Calculated properties

Calculations on orthorhombic ordered W0.75Mo0.25Se2 in Pmm2 (biaxial ε∥ = +3%, (010) plane) with PBE+D3(BJ) yield a calculated band gap of 0.7 eV.